Computed values

1. NaTl2ScF6 (space group Fm-3m): r2SCAN ρ_calc 6.22 g/cc, energy relative to competing phases -32 meV/atom, cohesive energy per atom 4.57 eV/atom
2. LaIr3Ge2 (20-21) surface (space group P6/mmm, #191): r2SCAN γ_surf 1.4 J/m2
3. Ag2MgSnTe4 (space group I-42m, #121): r2SCAN+rVV10 total magnetic moment per atom 0.0 μB per atom
4. Hf2CoAl8 (space group P4/mmm, #123): r2SCAN compression modulus 120 GPa
5. MnFeGe (10-12) surface (space group P-3m1, #164): r2SCAN γ_surf 1.3 J/m2
6. K2Mg3F8 (space group C2/m, #12): HSE06 calculated VBM–CBM gap 8.7 eV
7. BaCu2Te2 (space group Pnma, #62): HSE06+D3 calculated VBM–CBM gap 1.1 eV
8. LiBH3 (010) surface (space group C2/m, #12): r2SCAN γ_surf 0.2 J/m2
9. γ-eucryptite (LiAlSiO4) (space group Pc): HSE06 calculated VBM–CBM gap 7.0 eV
10. RbNi2In9 (20-21) surface (space group P6/mmm, #191), no spin: r2SCAN vacuum work function 3.8 eV
11. TlI (space group Fm-3m, #225): r2SCAN formation energy per atom -0.8 eV/atom; vs experiment: TlI (Cmcm): formation enthalpy -29.6 kcal/mol (single crystal, 298 K)
12. Mn3CoSi4 (space group R3): r2SCAN V/N 11 A^3/atom
13. MgZnSi2As4 (space group I-4, #82): r2SCAN compression modulus 71 GPa
14. spinel Ni2CoO4 (space group Fd-3m): r2SCAN total magnetic moment per atom 0.1 μB per atom
15. CrUO4 (space group Pbcn): r2SCAN+U compression modulus 194 GPa
16. Ti10OsSb5 (112) surface (space group I422, #97): r2SCAN γ_surf 1.5 J/m2